DFT results

With PBEsol, we obtain for a (11-20)-oriented surface of Hf2N4TiV in R-3m, rhombohedral (6.2 Å slab) an electronic DOS in a window of about ±0.2 eV centered on the Fermi energy of 0.605 states/eV per atom. With rVV10, we obtain for a neutral Cl vacancy in Li2TeCl6 in P-31m (27-atom cell, from the pure elements) a formation enthalpy of 2.1 eV. With BLYP, we obtain for Ge-site W in Ge2N2O in Cm, monoclinic (site fraction 1/12) a total magnetic moment per cell of 1.992 μ_B and a largest on-site spin moment of 1.316 μ_B. With PBEsol, we obtain for a (110)-oriented surface of CdCu2S2SiTe2 in Fmm2, orthorhombic (5.8 Å slab) a calculated Eg (direct) of 0.736 eV. With HSE03, we obtain for the (010) surface of MgLu2TiO6 in P21/c (8.3 Å film) a valence band maximum below the vacuum level of 6.8 eV. With PBEsol, we obtain for a neutral P vacancy (site 1 of 4) in ordered AlP0.625Sb0.375 in Amm2, orthorhombic (32-atom supercell) (remark: doubtful) a total magnetic moment per cell of 0.329 μ_B and a largest on-site spin moment of 0.040 μ_B. Calculations on neutral C in an interstitial position in La2Sb2Y in P4/mbm, tetragonal (vs. pure elements, 30 atoms/cell) with r²SCAN+SOC (remark: doubtful: it includes the strain energy of another functional's geometry) yield a formation enthalpy of -0.7 eV. With PBEsol, we obtain for a (11-20)-oriented surface of AsN2PV4 in P-6m2, hexagonal (7.5 Å slab) a surface energy γ of 1.9 J/m². Calculations on a neutral Al vacancy in AlCMoNb in P6_3mc, hexagonal (32-atom supercell) with r2SCAN yield an electronic DOS in a window of about ±0.4 eV centered on the Fermi energy of 0.429 states/eV per atom. Calculations on a 2D sheet of ordered HfS0.5Se1.5 in P2_1/m, monoclinic (N = 2 layers) with r²SCAN+D3(BJ) yield a mean distance to the closest neighbouring atom of 2.601 Å, a geometric thickness (center to center of the outermost atoms) of 9.412 Å and an average spacing between neighboring layers of 6.178 Å. Calculations on Ga substituting for Cr in BaCrP2O7 in P-1 (1 in 4) with PBEsol (remark: doubtful: the cell isn't fully relaxed) yield a total magnetic moment per cell of 11 μ_B and a largest on-site spin moment of 3.220 μ_B. Calculations on Mg4O16TeW3 in C2, monoclinic with PBEsol yield an E_f of -2.3 eV atom⁻¹.